Within r2SCAN meta-GGA, monoclinic InGaAl4N2As4 (Cm) is found to have a D(E) averaged from about 0.4 eV below to about 0.4 eV above E_F of 0.066 states/eV per atom and an InAl2NAs2–GaAl2NAs2 mixing energy (P3m1 endmembers as reference) of -5.559 meV per atom.

Ti4Bi2Sb5As (Amm2) (+2.4% biaxial strain in the (010) plane, other dimensions held) was studied in MS0, where its calculated band gap equals 0.00 eV.

cubic AlB3N4 (P-43m) (at 8 GPa) was studied in DD-RSH-CAM, where its calculated band gap equals 5.85 eV.

tetragonal ZrTiCo2Cu2In2 (P-4m2) (-1.6% (110) biaxial strain) was studied in PET-MAD-S 1.6 (machine-learned potential), where its lowest ω_opt(Γ) (< 0 if imaginary) equals 38.05 cm-1.